Calculated properties

[PBE] Al3Cu2 (P-3m1): heat of formation = -0.16 eV per atom
[r²SCAN+D3(BJ)] WMoS3Se (Cm), sheet, 1 layer (remark: doubtful): E_vac − E_VBM = 6.06 eV
[r2SCAN] wurtzite GaSb (P63mc), (10-10) surface, 14.9 Å film: E_vac − E_VBM = 4.62 eV; vs experiment: GaSb (F-43m): ionisation energy 4.76 eV
[GLLB-SC] Li3Sb (trilithium antimonide) (Fm-3m), (110) slab, 11.5-Å-thick slab: calculated VBM–CBM gap = 1.96 eV; vs experiment: bulk Li3Sb (β, Fm-3m): band gap 1.25 eV
[PBEsol] Ba2YRuO6 (barium yttrium ruthenium oxide) (Fm-3m), Ca_Y center, substitution level 1/4 (remark: doubtful): ΔE_sub = 2.87 eV
[PBE0@PBE] PbCa2F6(10-10) surface (P-3m1), 10.4-Å-thick slab: E_vac − E_VBM = 8.34 eV
[PBEsol] L10 NiFe (P4/mmm), (110) surface, 5.2 Å film: mean nearest-neighbor separation = 2.437 Å, separation of the film's two opposite outermost atomic planes = 3.457 Å, minimum distance between any two atoms = 2.424 Å
[PBEsol] Au2AgNaF8 (I422): heat of formation = -1.44 eV per atom